Simulation summary

C diffusion along the Σ9 (221)[1-10] STGB in fcc Ag; PBEsol (remark: the same calculation in r2SCAN missed its lab check); energy of the substitutional C above the most stable state of C there 0.56 eV; energy of the interstitial C above the most stable state of C there 0.00 eV
C diffusing along the Ir(111)/TiN(111) CSL interface (Ti termination), coincidence-site match of 16:13 surface cells, θ = 13.9°, TiN strain 0.8%, 0.8%; PBEsol (remark: the same calculation in r2SCAN missed its lab check; an idealized interface; metastable, as the host can rebuild around the defect); energy of the substitutional C above the most stable state of C there 2.63 eV